Simulation summary

EtOH adsorbed on bare amorphous InGaZnO4, coverage 0.86 per nm², intact
functional: r2SCAN+rVV10
remark: one small patch, and a learned potential made the glass
substrate deformation energy E_def,sub: 0.32 eV
adsorbate contribution to the deformation energy: 0.11 eV
interaction energy of adsorbate and substrate frozen in their adsorbed geometries: -2.15 eV
dispersion component of the adsorption energy from the nonlocal correlation functional: -0.23 eV

the aqueous conversion of [MoO2(C2HO4)2(H2O)2] (distorted octahedral, singlet, ligand bound by 2 carboxyl O, protonated at carboxyl O ×2) to [MoO2(C2HO4)2(H2O)] (octahedral, singlet, ligand bound by 3 carboxyl O, protonated at carboxyl O ×2), balanced by liquid water; ligand, in any protonation state: oxalate
functional: ωB97M-V/SMD//B3LYP-D4 with no outer waters
remark: not checked against measurements
Gibbs energy change under standard-state conditions at 25 °C: -15.0 kJ/mol

free pair of neutral rubidium and strontium atoms, lowest-lying state found, central collision (b = 0), energy in the centre-of-mass frame
functional: scalar-relativistic LDA
remark: not checked against measurements
distance of closest approach r0 at E = 1 eV: 2.943 angstrom
distance of closest approach r0 at E = 3 eV: 2.359 angstrom
distance of closest approach r0 at E = 10 eV: 1.900 angstrom
distance of closest approach r0 at E = 30 eV: 1.547 angstrom
distance of closest approach r0 at E = 100 eV: 1.191 angstrom
distance of closest approach r0 at E = 300 eV: 0.895 angstrom

a-InGaZnO (In:Ga:Zn = 1:4:1), Ga atom (bonded to 6 O; to 4 O without the defect; 3.95 Å from the defect) at interstitial H (charge -1; as H on metal; nearest metals In at 1.9 Å, In at 2.0 Å, Zn at 2.8 Å, In at 2.9 Å and Ga at 3.2 Å)
functional: r2SCAN meta-GGA
remark: not checked against measurements; a learned potential made the glass; usually not the lowest form at this charge; without the cell's charged background, about 0.2 eV higher per unit of positive charge; with the core hole its sign may differ
initial-state Ga 1s core-level binding energy shift relative to the Ga average in the defect-free film: -0.43 eV
initial-state Ga 1s core-level shift (CLS) from the same atom's binding energy in the pristine structure: -0.64 eV

Pt3Si in C2/m
functional: optB88-vdW//rev-vdW-DF2
remark: not checked against measurements
ΔfG at T = 200 °C within the harmonic approximation: -0.469 eV/atom
ΔfG at T = 300 °C within the harmonic approximation: -0.469 eV/atom
ΔfG at T = 400 °C within the harmonic approximation: -0.470 eV/atom

Al(CH₂)(CH₃)₂ + HCl abstraction channel of the gas-phase Cl + Al(CH₃)₃ reaction
functional: ωB97X-D3(BJ)
C–H bond distance (reacting bond, first reactant): 1.10 angstrom
Mayer bond index for the C-H bond that reacts in the first reactant: 0.94
Hirshfeld charge of Al in the first reactant: 0.59 e
partial charge on the reacting carbon atom of the first reactant (Hirshfeld): -0.32 e

ligand exchange reaction [Zn(H₂O)₆]²⁺ + NH₂OH → [Zn(NH₂OH)(H₂O)₅]²⁺ + H₂O in water, ligand, in any protonation state: hydroxylamine
functional: PBE0-D3(BJ)/SMD//B3LYP-D4 with 12 explicit outer waters
remark: the same calculation in ωB97M-V/SMD missed its lab check; the method's mean absolute error on like measurements is 2.2 log units
log K for binding at 25 °C: 2.0

double tellurium vacancy on adjacent sites of one atomic plane in suspended monolayer 2H-MoTe₂
functional: HSE06 hybrid DFT
remark: not checked against measurements
E^f[X^0] with μ_Te fixed at bulk elemental Te: 5.10 eV
formation energy of the neutral defect under Mo-rich conditions: 4.10 eV
formation energy of the neutral defect under Te-rich conditions: 5.10 eV